First-principles data

At the PBEsol on r2SCAN geometries level, the recoil ejection of H from the surface of rearranged form of amorphous SiO2 with OH (kick along the outward normal to the H atom, which has 1 H-O bond to the surface and is outermost, 1.45 nm² cell at 0 K) (remark: not checked against measurements; a learned potential made the glass) shows an unrelaxed binding energy of H (cost of removal as a neutral atom, all atoms fixed) of 5.74 eV.

At the r2SCAN+rVV10 level, Ir grown pseudomorphically on Ag(110) (remark: this method missed its lab check on wetting; two layers have merged into one denser, buckled layer) shows an energy change per atom on transferring metal from its unstrained bulk to monolayer 3 of 0.74 eV.

According to scalar-relativistic CCSD(T), an isolated pair of neutral Ar and Sr atoms (lowest electronic state found, head-on collision, by centre-of-mass energy) (remark: not checked against measurements; less sure, as one determinant describes the pair poorly) has a minimum internuclear distance at a collision energy of 100 eV of 1.096 Å.

At the B3LYP-D4/C-PCM level, the transition state in the aqueous cleavage of the Hf-O bond of Hf(OH)3-OY(OH)2(H2O) (a cluster model of doped or mixed HfO2) by water (3 further explicit waters, in pure water, hydrolysis; at this point: Hf-O breaks) shows a d(Hf–O) for the bond to the leaving group of 3.273 Å and an abs(ν_imag) of 91 cm-1.

According to r2SCAN+rVV10, a loss peak (mostly the N-H stretch of weakly hydrogen-bonded NH bonded to two Si) in the infrared difference spectrum (after less before, reacting groups only, field normal to the surface, 20 cm-1 line width) of the step N-H* + SiMe2(NMe2)2 → N-SiMe2(NMe2)* + HNMe2 on (0001)-oriented β-Si3N4 with 6.0 NH2 and 6.0 NH surface species per nm² (1.5 nm² cell) (remark: such values missed their lab check in r2SCAN+rVV10; the product may have lower forms) has a harmonic normal-mode frequency of 3395 cm-1.

At the optB88-vdW//rev-vdW-DF2 level, the loss of one H atom from adsorbed AlHCl2 to the Rh(111) surface, leaving AlCl2* and H* (remark: the same calculation in rev-vdW-DF2 missed its lab check) shows an activation energy (E_a) relative to the adsorbed reactant state of 0.03 eV and a TS energy vs. gas-phase reactant of -2.77 eV.

According to transition-state theory on r2SCAN+rVV10, the reaction Si-CH3 + H2 → Si-H + CH4 of one molecule with one Si-CH3 bond in organosilicate glass (SiCOH) with CH3/Si = 1/3 (Si30C10O55H30 model) (at one 1.83 Å bond picked for a low product, with the attacked Si bonded to 3 O and 1 C, and the leaving C to 3 H and 1 Si at angles of 110°, 111° and 112° to the bond) (remark: not checked against measurements; the glass is a bond-switching model; other bonds change too; may be several orders of magnitude too high; no tunnelling or back reaction) has a log10 of the rate constant in s⁻¹ from the pre-reaction complex at 25 °C of -31.0 and a log10 of the reaction rate per bond in s⁻¹ at 25 °C, in equilibrium with the gas at 1 bar of -41.4.

According to r2SCAN, Gd on Al's site in alpha-Al2O3 (R-3c) has a number of unpaired non-4f electrons (q = +1) of 1 and a number of unpaired non-4f electrons (q = 0) of 0.0.

According to r2SCAN, a Zn atom (bonded to 4 O; 3.29 Å from the defect) at an O vacancy holding two H (charge 0; as two H on metals; the missing O was bonded to 2 In, 1 Ga and 1 Zn; nearest metals Zn at 2.0 Å, Ga at 2.4 Å, In at 2.5 Å, In at 2.5 Å and Ga at 3.3 Å) in low-density a-InGaZnO4 (ρ = 4.75 g/cm³) (remark: not checked against measurements; a learned potential made the glass; with the core hole its sign may differ) has a Zn 1s binding energy shift in the initial-state approximation, relative to the Zn mean in the pristine film of -0.22 eV and an initial-state chemical shift of the Zn 1s XPS binding energy from the same atom's defect-free value of 0.00 eV.

According to rev-vdW-DF2//r2SCAN+rVV10, the etch step *NbO + *F → NbOF(g) (the Nb is an adatom, and takes F from the terrace) on Nb(110) with a terrace F coverage of 0.8 nm⁻² (1.23 nm² cell) (remark: not checked against measurements; its electronic state is in doubt) has a reaction energy excluding product desorption of 0.15 eV and a reaction energy, final state the adsorbed product in its most stable form found of -0.28 eV.

According to r2SCAN+rVV10, the reaction O-H* + Hf(NMe2)4 → O-Hf(NMe2)3* + HNMe2 (Hf(NMe2)4 = tetrakis(dimethylamido)hafnium) at a full inhibitor layer of 2,2,6,6-tetramethyl-3,5-heptanedione (enol) (bound by Hthd + OH* → C11H19O2* + H2O; 1.7 per nm²) on amorphous HfO2 with 6.7 OH per nm² (1.19 nm² cell) (remark: a surface atom is drawn up, over an unknown barrier; an unconfirmed saddle; one patch of a glass that a learned potential made) has a r‡(H–N) for the reacting atoms of 1.40 Å, a r‡(Hf–O) for the reacting atoms of 2.33 Å, a r‡(O–H) for the reacting atoms of 1.12 Å and a r‡(Hf–N) for the reacting atoms of 2.24 Å.

At the r2SCAN level, Si impurity at the Σ9 (221)[1-10] symmetric tilt grain boundary in body-centered cubic Mo (substituting on the most compressed Mo site, one solute atom per 0.89 nm²) (remark: this method missed its lab check) shows an E_seg relative to a substitutional site in bulk Mo (negative if bound) of -1.44 eV.

According to r2SCAN+rVV10 with HSE06 band edges, Se on P's site in In4AsP3 (P-43m) (an ordered alloy, with the pure elements as reservoirs) (remark: not checked against measurements) has a formation energy (E_F = E_g/2) of -0.76 eV and a lowest-formation-energy charge state at midgap of 1 e.

At the r2SCAN level, W at the Σ7 (0001) twist grain boundary in hcp Ru (one solute atom per 1.33 nm²) (remark: not checked against measurements) shows an E_seg^FS (substitutional site in bulk Ru → most stable site on either fracture surface, negative = bound) of -0.41 eV.

At the ωB97M(2)//PBE0-D3(BJ) level, the gas-phase reaction BCl2(iPr-amd) → BCl2 + iPr-amd (iPr-amd: N,N'-diisopropylacetamidinato) (remark: not checked against measurements) shows a bond dissociation energy at 298 K (as an enthalpy) of 532.6 kJ mol⁻¹.

According to r2SCAN, an In atom (with a share of the trapped electrons; neighbours O at 2.10, 2.12, 2.29 and 2.55 Å; nearest metal In at 2.84 Å; 2.72 Å from the defect) at interstitial H (charge -1; as a hydroxyl; nearest metals Ga at 2.4 Å, In at 2.6 Å, Zn at 2.7 Å, In at 2.7 Å and In at 2.9 Å) in amorphous In-Ga-Zn oxide (In:Ga:Zn = 3:1:2) (remark: a learned potential made the glass; metals trap two of the electrons, and in HSE06 such forms are almost never as stable as charge +1; includes a lasting rearrangement of the glass) has a defect-induced increase in the s-electron population of the atom's sphere of 0.14.

According to ωB97M-V//ωB97X-D3(BJ), gaseous CrOCl2 (name: dichlorooxochromium) (remark: spin-contaminated) has a contribution of chlorine 3p atomic orbitals to the molecular orbital that loses an electron on vertical ionization of 58 %, a contribution of chromium 3d atomic orbitals to the molecular orbital that loses an electron on vertical ionization of 39 % and an RMS radius of the orbital vacated by vertical ionization of 1.8 Å.

According to r2SCAN+rVV10, the etch step (*Si)2(*SiCl)Si• + IF5(g) → (*Si)2(*SiCl)SiF + IF4(g) (the dangling bond taking F from IF5) on Cl-terminated Si(100)-(2×1), one Cl per dimer atom (1.18 nm² cell) has a zero-point correction to the activation barrier from the adsorbed state of -0.05 eV, a ΔZPE of the transition state relative to the separated reactants of -0.04 eV, a zero-point vibrational energy correction to the adsorption energy before reaction of 0.01 eV and a ΔZPE of reaction (separated reactants → separated products) of -0.03 eV.

According to r2SCAN, substitutional F at the O site in a-InGaZnO with In:Ga:Zn = 2:1:3 (charge +1, as a fluoride ion, with F bonded to In at 2.21 Å, In at 2.27 Å, In at 2.40 Å) (remark: a learned potential made the glass) has a highest defect-mode frequency in the harmonic, fixed-host approximation of 360 cm-1 and a net charge on that F (Bader partitioning) of -0.81 e.

At the r2SCAN+rVV10 level, an Y atom occupying a Cd lattice site in wurtzite CdS (No. 186) shows a Bader charge of the Y atom in charge state +1 of 2.02 e.

At the HSE06 level, a W atom occupying a Zr lattice site in monoclinic ZrO2 (in its lowest form at each charge) (remark: the supercell may bias an open shell's anisotropy; not checked against measurements) shows an ε(+1/0) − E_VBM at ΔV/V = -1.5% (hydrostatic) of 3.578 eV, an ε(+1/0) − E_VBM at ΔV/V = +1.5% (hydrostatic) of 3.529 eV, a CTL (+1/0) referenced to the valence band edge, -2% in-plane biaxial strain on (001) of 3.755 eV, a CTL (+1/0) referenced to the valence band edge, +2% in-plane biaxial strain on (001) of 3.410 eV, a thermodynamic transition level ε(+1/0) relative to the valence band maximum, uniaxial stress along [100] giving -1% strain of 3.597 eV and a thermodynamic transition level ε(+1/0) relative to the valence band maximum, uniaxial stress along [100] giving +1% strain of 3.493 eV.

According to r2SCAN, an O atom (bonded to 3 In and 1 Zn; 3.40 Å from the defect) at an O vacancy holding one H (charge -1; as H on metal; the missing O was bonded to 2 In and 2 Zn; nearest metals Ga at 1.6 Å, In at 1.6 Å, Zn at 2.1 Å, Ga at 3.2 Å and Zn at 3.4 Å) in a-In–Ga–Zn–O with cation ratio In:Ga:Zn = 3:1:1 (remark: such values missed their lab check; a learned potential made the glass; it may ionize in a larger cell; metals trap two of the electrons, and in HSE06 such forms are almost never as stable as charge +1) has a ¹⁷O quadrupolar coupling constant C_Q of -1.76 MHz and an EFG asymmetry parameter η of 0.70.

At the ωB97X-D3(BJ) level, gaseous In(allyl)Me (name: (allyl)(methyl)indium) shows a Hirshfeld charge of the indium atom of 0.37 e, a Hirshfeld partial charge on the allyl moiety of -0.18 e, a total Hirshfeld charge of the methyl group of -0.18 e, a net Hirshfeld spin population at the In site of 0.66, a Hirshfeld spin population on the allyl ligand of 0.19 and a Hirshfeld spin population on the methyl ligand of 0.15.

At the r2SCAN+rVV10 on rev-vdW-DF2 geometries level, an ordered monolayer of the phosphonic acid C12H27O3P (R-PO(OH)2 → RPO3* + H2, R = dodecyl) on pristine (100) facet of Cu (3.94 molecules per nm², 1 per cell) (remark: not checked against measurements) shows a reaction energy per molecule relative to the uncoated surface and gas-phase molecules (negative = favorable) of -2.61 eV and a φ (uncoated substrate) of 4.66 eV.

At the HSE06 on r2SCAN geometries level, the metal with the most spin at an O vacancy holding one H (charge 0; with one electron trapped on metals) in amorphous Ga-Zn oxide (Ga:Zn = 1:2) (remark: not checked against measurements; a learned potential made the glass; this method's Ga and In couplings were 30 to 70% too small in two measured radicals; the isotropic part lacks core polarization; such forms are almost never the stable ones; some sites may ionize in a larger cell) shows an isotropic ⁶⁹Ga hyperfine coupling (mean over 8 sites where that is Ga) of 2168 MHz, an isotropic ⁶⁹Ga hyperfine coupling (lowest of 8 sites where that is Ga) of 1173 MHz, an isotropic ⁶⁹Ga hyperfine coupling (highest of 8 sites where that is Ga) of 3214 MHz and a scatter (1σ) of the isotropic ⁶⁹Ga hyperfine coupling (over 8 sites where that is Ga) of 720 MHz.

At the PBEsol on r2SCAN+rVV10 geometries level, the Ce_Hf point defect in Pca21-HfO2, located at the 90° domain wall (head-to-tail configuration, wall plane (011)) (a twin that exchanges b and c, by the operation (a,c,b), charge 0, defect at (0, 0, 0) of the non-polar parent's cell, one defect per 74 Å² of wall) (remark: not checked against measurements; the wall slides freely from some places) shows a defect–domain-wall binding energy (positive = attractive) of 0.093 eV.

At the HSE06 on r2SCAN geometries level, an O atom (bonded to 1 In and 3 Zn; 3.00 Å from the defect) at interstitial H (charge +1; as a hydroxyl; nearest metals Zn at 2.2 Å, Zn at 2.6 Å, In at 2.6 Å, In at 2.7 Å and In at 2.8 Å) in a-In–Ga–Zn–O with cation ratio In:Ga:Zn = 4:2:3 (remark: such values missed their lab check; a learned potential made the glass) shows a ¹⁷O quadrupolar coupling constant C_Q of 2.40 MHz.

According to HSE06 on r2SCAN geometries, an O atom (bonded to 1 In and 2 Ga; to 1 In and 3 Ga without the defect; 2.55 Å from the defect) at interstitial H (charge -1; as H on metal; nearest metals Zn at 1.6 Å, Ga at 1.8 Å, In at 3.1 Å, Ga at 3.2 Å and Ga at 3.2 Å) in a-In–Ga–Zn–O with cation ratio In:Ga:Zn = 1:2:1 (remark: such values missed their lab check; a learned potential made the glass; usually not the lowest form at this charge) has a ¹⁷O quadrupolar coupling constant C_Q of 4.51 MHz.

According to r2SCAN+rVV10 on rev-vdW-DF2 geometries, an ordered monolayer of the alkyne C10H18 (R-C≡CH → RCC* + ½ H2, R = octyl) on pristine (0001) facet of Co (remark: not checked against measurements; a small difference, which magnifies errors) has a ΔE per added molecule (3.81 → 4.76 molecules/nm², ΔE < 0 favorable) of -2.5 eV and a ΔE per added molecule (4.76 → 5.44 molecules/nm², ΔE < 0 favorable) of -2.1 eV.

At the r2SCAN+rVV10 level, tricarbonyl(trimethylenemethane)ruthenium adsorbed on a full inhibitor layer of thiophene (bound by thiophene → C4H3S* + ½ H2; 3.9 per nm²) on TiN(100) (clean surface) (1.78 nm² cell) shows a minimum O(molecule)–Ti(surface) distance of 2.41 Å, a height of the precursor Ru atom above the topmost heavy atom of the undisturbed layer of 0.7 Å and a net molecular charge in the adsorbed state (Bader partitioning) of -0.06 e.

According to rev-vdW-DF2, atomic hydrogen adsorbed on the Si-terminated (112) surface of tetragonal MoSi2 with 12.1 preadsorbed silicon atoms per nm² (1.24 nm² cell) (remark: this method missed its lab check on clean surfaces; the surface itself rearranges; the layer rearranges into a lower form than its reference) has a formation energy with H2(g) as the reference state of -0.58 eV and a change in E_ads with respect to the pristine surface (positive = less strongly bound) of -0.06 eV.

At the transition-state theory on r2SCAN+rVV10 level, the reaction [C4H10O3P]* + Ru(tmm)(CO)3 → [C4H10O3P]Ru(tmm)(CO)2* + CO (Ru(tmm)(CO)3 = tricarbonyl(trimethylenemethane)ruthenium) at a full inhibitor layer of butylphosphonic acid (bound by BuPO3H2 + OH* → PC4H10O3* + H2O; 5.6 per nm²), less one molecule per cell, on Cu2O(100) surface bearing 5.6 bridging OH groups per nm², representing the native oxide of copper (1.43 nm² cell, gas at 10 Pa) (remark: not checked against measurements; from a constrained structure, not a true saddle; other bonds change too; the final products' energy is unknown; the reference layer relaxed to a lower form; with estimated vibrations) shows a log10(net TOF / s⁻¹) at 150 °C, without competing reactions of -48.9, a log10(net TOF / s⁻¹) at 250 °C, without competing reactions of -39.8 and a log10(net TOF / s⁻¹) at 350 °C, without competing reactions of -33.6.